crystal, functional, remark, "dNN(Zr–S), q = +1 [angstrom]", Bader charge of Zr for the defect in charge state +1 [e], "dNN(Zr–S), q = 0 [angstrom]", Bader charge of Zr for the defect in charge state 0 [e], net spin polarization N_↑ − N_↓ in the -1 charge state [μ_B], "dNN(Zr–S), q = -1 [angstrom]"
Zr on Mo's site beside a vacancy of S in free-standing monolayer 2H-MoS2, HSE06 hybrid DFT, "such sites, shapes and spins missed their lab check", 2.47, 1.88, 2.46, 1.85, 1, 2.48